- Al2 Ba1 Te4 in P4/nbm, tetragonal, (100) face, 8.4 Å film: HSE06 hybrid DFT calculated band gap 2.9 eV
- pyrite-type magnesium peroxide, Li-for-Mg substitution, 1 in 16: DFT (PBEsol) substitution energy 3.1 eV
- Ba3Zn2SnPb3 in Cm: PET-OMAD-S (machine-learned potential) (remark: doubtful: the cell and its end members may not have kept one structure) energy of mixing from Ba3Zn2Sn4 and Ba3Zn2Pb4 in the C2/m structure -7.915 meV/atom
- Ag1 Ca1 La1 Mg1 in P4mm, tetragonal: DFT (PBEsol) volume 28 Å³/atom
- As1 Ni1 Zn1 in F$\bar{4}$3m, cubic, Ag-for-Ni substitution, 1 in 8: SCAN density of states within about 0.4 eV of the Fermi level 0.339 states/eV per atom
- Mo1 Se3 Te1 W1 in P$\bar{3}$m1, trigonal, Sb-for-Te substitution, 1 in 8: rVV10 substitution energy 1.0 eV
- Cu2 Se2 Sr1 in P$\bar{3}$m1, trigonal, (11$\bar{2}$0) face, 8.2 Å film: HSE06 hybrid DFT calculated smallest direct gap 1.865 eV
- chalcopyrite AGSe, In-for-Ga substitution, 1 in 8: PET-OMat-S+D3(BJ) (machine-learned potential) substitution energy 0.2 eV
- W3Mo2S10, neutral S vacancy (site 4 of 5) in a sheet, 30-atom cell, from the pure elements: r2SCAN+rVV10 defect formation energy 3.3 eV
- Co1 Fe5 Mn1 Pt1 in Amm2, orthorhombic: PBEsol+DMFT largest lasting moment of a d shell in the paramagnet 3.452 μB, largest instantaneous moment of a d shell 3.635 μB
- Ni2 Pd1 Pt1 in R$\bar{3}$m, rhombohedral, (11$\bar{2}$0) face, 6.7 Å film: DFT (PBEsol) surface energy 2.2 J/m2
- Al1 In5 N1 P5 in P1, triclinic, O-for-N substitution, 1 in 4: N12 (remark: doubtful: it includes the strain energy of another functional's geometry) substitution energy -2.7 eV
- Ca6 Ge1 O8 in Fm$\bar{3}$m, cubic, neutral Ca monovacancy, 30-atom cell, from the pure elements: WC (remark: doubtful: it includes the strain energy of another functional's geometry) defect formation energy 9.0 eV
- Mo1 Ta1 W1, (100) film, about 13 Å thick: SCAN+rVV10 density of states within about 0.2 eV of the Fermi level 0.746 states/eV per atom
- clinopyroxene CaZnGe$_2$O$_6$, Ga-for-Ge substitution, 1 in 8: r2SCAN meta-GGA lattice constant a 10.17 Å, lattice constant b 8.937 Å, lattice constant c 5.432 Å, mean distance from the doped site to its 4 nearest neighbours 1.842 Å, change in volume per atom -0.216 %
- Fe4 O11 Sr4 in Cmmm, orthorhombic, Cl-for-O substitution (site 2 of 3), 1 in 22: HSE06 hybrid DFT (remark: not the ground state) net spin moment of the cell 37 μB, largest spin moment on one atom 4.090 μB
- Al2 Cu3 Hf2 Ni1 in P3m1, trigonal, (11$\bar{2}$0) face, 8.3 Å film: r2SCAN meta-GGA surface energy 2.1 J/m2
- Mo1 Nb1 W6 in P4/mmm, tetragonal, neutral Mo-on-W antisite defect (site 3 of 3), 32-atom cell, from the pure elements: r2SCAN+D3(BJ)+SOC defect formation energy 0.0 eV
- α-nickel monosulfide in P6$_3$/mmc, hexagonal, under -1.5% of biaxial strain in the (0001) plane: DFT (PBEsol) density of states within about 0.4 eV of the Fermi level 0.685 states/eV per atom
- La3PdZn in C2/m, (110) surface, 10.4 Å film: r2SCAN meta-GGA surface energy 0.9 J/m2
- Al1 In1 Te3 in R3m, rhombohedral, sheet, 1 layer: r2SCAN meta-GGA density of states within about 0.2 eV of the Fermi level 0.242 states/eV per atom
- CaCu2O3 in Pmmn, N substituting for O (4-fold site), 1 in 24: r2SCAN+D3(BJ) density of states within about 0.4 eV of the Fermi level 0.274 states/eV per atom
- Ba1 Ni1 O5 Yb2 in Immm, orthorhombic, (100) face, 3.7 Å film: DFT (PBEsol) (remark: 4f levels left out) ionization energy 3.7 eV
- MnFe2Ni in P3m1, (11-20) surface, 3.7 Å film: DFT (PBEsol) density of states within about 0.2 eV of the Fermi level 1.150 states/eV per atom, spin polarisation near the Fermi level -36.68 %, largest spin moment on one atom 3.828 μB